Simulation summary

tetragonal PtO2(NO2)(NO3) (space group No. 77) / r²SCAN+rVV10 / E_form: -0.28 eV per atom
rhombohedral Mg12Bi7Sb (space group No. 148) / hybrid DFT (HSE06) / calculated min. direct gap: 0.79 eV
Ag3Fe3Al2O3F12 (space group R32) / DFT (r2SCAN) / average volume per atom: 13.0 Å^3/atom
Eu3Hf3Sb4 (space group Pmma) / DFT (r2SCAN) / E_form: -0.68 eV per atom
tetragonal MgCd3S4 (space group No. 121), light: 450, lifetime: 1, gap: G0W0, bands: semilocal / AMSET (on r²SCAN's bands) / μ_n in the cell: 175.5 cm² V⁻¹ s⁻¹ / hole mobility (μ_h) of the cell's absorber: 11.3 cm² V⁻¹ s⁻¹
monoclinic AsTe (space group No. 14) / AFQMC on the volume (with the RPA's size correction) / V_0 (AFQMC): 32.12 Å^3/atom / AFQMC volume correction: 3.2 %
monoclinic Na21CaZr12O35(NO2) (space group No. 8) / hybrid DFT (HSE06) / calculated band-gap energy: 4.36 eV
orthorhombic NbV2C (space group No. 63) / DFT (r2SCAN) / ω_log (r2SCAN): 31.1 meV / r2SCAN product λ⟨ω²⟩ of EPC constant and mean square phonon frequency: 318 meV²